DFT results

Cs₅UO₆ (C2/m) by DFT-r2SCAN -> first-neighbor distance r(U–O) 2.06 Å, first-neighbor distance r(Cs–O) 2.92 Å
Rb4Zr6CCl18 (C2/m) by r2SCAN+rVV10 -> first-neighbor distance r(Zr–C) 2.29 Å, first-neighbor distance r(Zr–Cl) 2.52 Å, first-neighbor distance r(Rb–Cl) 3.12 Å
ordered Ta₀.₅Nb₀.₅Mn (P4/mmm) by DFT-r2SCAN -> first-neighbor distance r(Nb–Mn) 2.64 Å, first-neighbor distance r(Ta–Mn) 2.64 Å
Ca6Bi3O (Cmc21) by r2SCAN+rVV10 -> first-neighbor distance r(Ca–O) 2.23 Å, first-neighbor distance r(Ca–Bi) 3.11 Å
K₄AtBr₃ (Cmmm) by r2SCAN+rVV10 -> first-neighbor distance r(K–Br) 3.25 Å, first-neighbor distance r(K–At) 3.46 Å
Mn₂CoPt₉ (P4/mmm) by DFT-r2SCAN -> first-neighbor distance r(Co–Pt) 2.73 Å, Pt–Pt nearest-neighbor distance 2.73 Å, first-neighbor distance r(Mn–Pt) 2.75 Å
RbFeBP2O8(OH) (P21/c) by r2SCAN+U -> first-neighbor distance r(H–O) 0.96 Å, first-neighbor distance r(B–O) 1.46 Å, first-neighbor distance r(P–O) 1.52 Å, first-neighbor distance r(Fe–O) 1.95 Å, first-neighbor distance r(Rb–O) 2.93 Å
Rb₂UTe₂Se (C2/m) by r2SCAN+rVV10 -> first-neighbor distance r(U–Se) 2.86 Å, first-neighbor distance r(U–Te) 3.08 Å, first-neighbor distance r(Rb–Se) 3.38 Å, first-neighbor distance r(Rb–Te) 3.49 Å